compound & space group & system & theory & remark & a_iso(²⁷Al) [MHz] & axial part b of the aluminum-27 hyperfine interaction (A∥ = A_iso + 2b) [MHz] \\
\hline
AlN & - & Os replacing Al, charge -2, spin 3/2, about C3v symmetry, nucleus: Al with 4 N at 1.83 to 1.92 Å, 3.09 Å from the atom with the most spin, mean of 6 alike & DD-PBE0 on HSE06 geometries & the isotropic part lacks core polarization & -1.92 & 0.67 \\
alpha-Al2O3 & R-3c, No. 167 & Mn replacing Al, charge +1, spin 3/2, about C3 symmetry, nucleus: Al with 6 O at 1.83 to 2.02 Å, 2.66 Å from the atom with the most spin & PBEsol on HSE06 geometries & the isotropic part lacks core polarization & 2.71 & 1.04 \\